| Crystal | Symmetry | Case | Functional | DOS near EF (about ±0.4 eV) [states/eV per atom] |
|---|---|---|---|---|
| CNbTi | R-3m, No. 166 | neutral Ti antisite on the Nb site, 24-atom supercell | PBEsol | 0.649 |
| TaSi2 | P3212 | Sc substituting for Ta, 1 in 9 | HISS | 0.206 |
| Hf6InN | R-3, No. 148 | neutral He at an interstitial site, 32-atom supercell | PBEsol | 0.784 |
| B2 RuTi | Pm-3m, No. 221 | - | HISS | 0.133 |